r²SCAN predicts that Au2In2Sn in Cmcm has a colour parameter L* of 88, a CIE a* of 0.00, a b* coordinate in CIELAB colour space of -1 and a chroma C* of 1.
r2SCAN+rVV10 gives AmTe2O5Br in I4/mmm an energy above hull (E_hull) of 0.0 meV per atom, an E_coh of 4.33 eV atom⁻¹, a density ρ of 8.10 g cm⁻³ and a formation enthalpy with spin-orbit coupling of -1.732 eV atom⁻¹.
r²SCAN predicts that TiPd3Zn2 in P4/mmm has a number of 3d electrons per titanium atom in filled states of 2.8, a centre of gravity of the occupied Ti 3d states with respect to the Fermi energy of -1.88 eV, a number of 4d electrons per palladium atom in filled states of 9.4, a centre of gravity of the occupied Pd 4d states with respect to the Fermi energy of -3.55 eV, a number of 3d electrons per zinc atom in filled states of 10 and a centre of gravity of the occupied Zn 3d states with respect to the Fermi energy of -7.53 eV.
r²SCAN predicts that Tb2Ni2In intermetallic in P4/mbm has a real part of the relative permittivity at 633 nm of -4.4 and an ε_2 at 633 nm of 19.
r2SCAN+rVV10 predicts that KGe2SbBr8 in P-1 has an avg. Bader charge (K) of 0.84 e, an avg. Bader charge (Ge) of 1.02 e, an avg. Bader charge (Sb) of 1.43 e and an avg. Bader charge (Br) of -0.54 e.
r2SCAN+rVV10 gives NbPd2Se3 in P21/m a reflectivity (450 nm) of 40 %, a reflectivity (550 nm) of 41 %, a reflectivity (633 nm) of 38 % and a reflectivity (650 nm) of 38 %.
r²SCAN predicts that Nb2MoCu intermetallic in P4/mmm has an atomic volume of 15.9 Å³ per atom.
r²SCAN gives Na2HPO4 in P21 an energy separation between the two highest valence bands of 0.00 eV.
r²SCAN predicts that Ca2CuGa3 intermetallic in Pmm2 has a ρλ along the worst axis of 25.7 ×10⁻¹⁶ Ω m².
r2SCAN+U predicts that calcium cobalt vanadium oxide (Ca2CoVO6) in P21/m has an energy above hull (E_hull) of 88 meV per atom and a density ρ of 4.41 g cm⁻³.
r2SCAN+rVV10 gives barium titanium telluride (BaTiTe3) in P63/mmc a colour parameter L* of 63, a CIE a* of 2, a b* coordinate in CIELAB colour space of -2 and a chroma C* of 3.
r2SCAN+U predicts that barium lanthanum nickel oxide (BaLa3Ni2O8) in Amm2 has an atomic volume of 13.7 Å³ per atom.